Calculations on Mg on Hf's site next to Sn on Hf's site in monoclinic HfO2 [P21/c] (charge 0) with DFT-r2SCAN (remark: such values missed their lab check) yield a defect-induced change in the 1s binding energy of one oxygen atom 1.2 Å from the center of the defect (initial-state model, relative to the perfect crystal) of 0.03 eV, a defect-induced change in the 1s binding energy of one oxygen atom 1.8 Å from the center of the defect (initial-state model, relative to the perfect crystal) of 1.96 eV, a defect-induced change in the 1s binding energy of one oxygen atom 2.4 Å from the center of the defect (initial-state model, relative to the perfect crystal) of 0.24 eV, a defect-induced change in the 1s binding energy of one oxygen atom 2.7 Å from the center of the defect (initial-state model, relative to the perfect crystal) of -0.45 eV, a defect-induced change in the 1s binding energy of one oxygen atom 2.8 Å from the center of the defect (initial-state model, relative to the perfect crystal) of 0.08 eV and an O 1s binding energy shift from the defect-free crystal in the initial-state approximation, for one atom 3.0 Å from the defect centre (lower value of 2 site types at this distance) of -0.40 eV.
With DFT-r2SCAN, we obtain for the Ge–F complex (Ge_Si–F_O) in alpha-quartz SiO2 [P3_221] (in the q = +1 charge state) (remark: such values missed their lab check) an O 1s binding energy shift from the defect-free crystal in the initial-state approximation, for one atom 3.4 Å from the defect centre (lower value of 2 site types at this distance) of 0.75 eV, an O 1s BE(defective) − BE(pristine), initial state only, single atom, higher-valued of 2 kinds of site at 3.4 Å from the defect centre of 0.88 eV, a Si 2p core-electron binding energy shift ΔCEBE referenced to defect-free bulk (initial-state model, mean of 2 atoms at a distance of 3.5 Å from the defect centre) of 0.94 eV, a defect-induced change in the 1s binding energy of one oxygen atom 3.5 Å from the center of the defect (initial-state model, relative to the perfect crystal) of 1.26 eV, a defect-induced change in the 1s binding energy of one oxygen atom 3.8 Å from the center of the defect (initial-state model, relative to the perfect crystal) of 0.72 eV and a defect-induced change in the 1s binding energy of one oxygen atom 4.2 Å from the center of the defect (initial-state model, relative to the perfect crystal) of 0.86 eV.
Calculations on C on O's site next to C on O's site in monoclinic ZrO2 [P21/c] (charge +2, on the O site with 3 Zr at 2.05 to 2.16 Å) with DFT-r2SCAN (remark: such values missed their lab check) yield an initial-state O 1s core-level shift (CLS, binding-energy scale) from the perfect lattice for one atom in the shell 2.7 Å from the defect center, ranked 3rd of the shell's 3 site classes by decreasing value of 0.20 eV, an initial-state ΔEB(O 1s) w.r.t. perfect crystal (one atom at r = 2.7 Å from defect center, 2nd highest value of 3 site types at this r) of 0.32 eV, an initial-state O 1s ΔBE referenced to the defect-free host (1 atom, distance to defect center 2.7 Å, algebraic maximum over 3 nonequivalent sites at that distance) of 0.62 eV, an O 1s binding energy shift from the defect-free crystal in the initial-state approximation, for one atom 2.9 Å from the defect centre (lower value of 2 site types at this distance) of 0.23 eV, an O 1s BE(defective) − BE(pristine), initial state only, single atom, higher-valued of 2 kinds of site at 2.9 Å from the defect centre of 0.37 eV and an initial-state O 1s core-level shift (CLS, binding-energy scale) from the perfect lattice for one atom in the shell 3.2 Å from the defect center, ranked 3rd of the shell's 3 site classes by decreasing value of 0.28 eV.
Calculations on Al on Zr's site next to Al on Zr's site in HfZrO4 [Pc] (polar orthorhombic phase, Hf and Zr in alternate (001) planes, charge -2) with DFT-r2SCAN (remark: such values missed their lab check) yield a defect-induced change in the 1s binding energy of one oxygen atom 1.0 Å from the center of the defect (initial-state model, relative to the perfect crystal) of -0.73 eV, a defect-induced change in the 1s binding energy of one oxygen atom 1.7 Å from the center of the defect (initial-state model, relative to the perfect crystal) of -1.29 eV, a defect-induced change in the 1s binding energy of one oxygen atom 2.3 Å from the center of the defect (initial-state model, relative to the perfect crystal) of -0.62 eV, a defect-induced change in the 1s binding energy of one oxygen atom 2.4 Å from the center of the defect (initial-state model, relative to the perfect crystal) of -0.54 eV, a defect-induced change in the 1s binding energy of one oxygen atom 2.7 Å from the center of the defect (initial-state model, relative to the perfect crystal) of -0.36 eV and an O 1s binding energy shift from the defect-free crystal in the initial-state approximation, for one atom 2.8 Å from the defect centre (lower value of 2 site types at this distance) of -0.53 eV.
Calculations on Re substituting for Ga (Re_Ga) in ZnGaInO4 [P2/m] (net charge +4, row-wise ordering of Ga and Zn atoms) with DFT-r2SCAN (remark: such values missed their lab check) yield an initial-state O 1s core-level shift (CLS, binding-energy scale) from the perfect lattice for one atom in the shell 1.8 Å from the defect center, ranked 3rd of the shell's 3 site classes by decreasing value of 3.41 eV, an initial-state O 1s core-level binding-energy shift relative to the perfect crystal, averaged over 2 atoms 1.8 Å from the defect center (2nd highest value among 3 site types at that distance) of 3.76 eV, an initial-state O 1s ΔBE referenced to the defect-free host (1 atom, distance to defect center 1.8 Å, algebraic maximum over 3 nonequivalent sites at that distance) of 3.98 eV, a defect-induced change in the 1s binding energy of one oxygen atom 2.1 Å from the center of the defect (initial-state model, relative to the perfect crystal) of 2.49 eV and a defect-induced change in the 1s binding energy of one oxygen atom 3.7 Å from the center of the defect (initial-state model, relative to the perfect crystal) of 1.26 eV.
With DFT-r2SCAN, we obtain for the vacancy–C complex (V_Al–C_Al) in corundum (Al2O3) (in the q = -2 charge state) (remark: such values missed their lab check) an O 1s core-electron binding energy shift ΔCEBE referenced to defect-free bulk (initial-state model, mean of 3 atoms at a distance of 1.8 Å from the defect centre) of -0.58 eV, an O 1s core-electron binding energy shift ΔCEBE referenced to defect-free bulk (initial-state model, mean of 3 atoms at a distance of 2.1 Å from the defect centre) of 1.99 eV, an O 1s core-electron binding energy shift ΔCEBE referenced to defect-free bulk (initial-state model, mean of 3 atoms at a distance of 3.0 Å from the defect centre) of -0.67 eV, an O 1s core-electron binding energy shift ΔCEBE referenced to defect-free bulk (initial-state model, mean of 3 atoms at a distance of 4.3 Å from the defect centre) of -2.09 eV and an O 1s core-electron binding energy shift ΔCEBE referenced to defect-free bulk (initial-state model, mean of 3 atoms at a distance of 5.1 Å from the defect centre) of -1.91 eV.
Calculations on the vacancy–Mg complex (V_O–Mg_In) in bixbyite In2O3 (q = +1, 6-fold coordinated In site, host In–O bond lengths 2.13–2.23 Å) with DFT-r2SCAN (remark: such values missed their lab check) yield a defect-induced change in the 1s binding energy of one oxygen atom 3.6 Å from the center of the defect (initial-state model, relative to the perfect crystal) of 0.79 eV, a defect-induced change in the 1s binding energy of one oxygen atom 3.7 Å from the center of the defect (initial-state model, relative to the perfect crystal) of 0.50 eV, a defect-induced change in the 1s binding energy of one oxygen atom 3.8 Å from the center of the defect (initial-state model, relative to the perfect crystal) of 0.89 eV and a defect-induced change in the 1s binding energy of one oxygen atom 5.2 Å from the center of the defect (initial-state model, relative to the perfect crystal) of 0.55 eV.